Simulation summary

Within r2SCAN meta-GGA, V_{Si}^{0} in Ti2SiC MAX phase (Si-rich) is found to have a defect formation energy of 2.18 eV.